Zr4B2SbS [P-6m2] was studied in SevenNet-0 (machine-learned potential), where its E_form equals -0.99 eV/atom.